Computed values

formula & case & functional & remark & ionisation energy change ΔIE from the bare film (bulk band-edge reference, two-face average) [eV] \\
\hline
a free-standing (-111) film of 5 cation layers cut from monoclinic (P21/c) ZrO2 & with 6 H2O taken up on each face per 44 Å² cell & r²SCAN+rVV10 & not checked against measurements; some molecules are loosely bound and turn easily; sensitive to the arrangement of H & -1.53 \\
a free-standing (111) film of 5 cation layers cut from non-polar orthorhombic (Pbcn) Hf0.5Zr0.5O2 & indexed on a 4.9 × 5.7 × 5.2 Å cell, Hf and Zr in alternate planes, with 1 HF taken up on each face per 48 Å² cell & one-shot HSE06 on r²SCAN+rVV10 orbitals and geometries & not checked against measurements; the bare film is only metastable; it may have no barrier to the lower form; sensitive to the arrangement of H; only metastable & 0.27 \\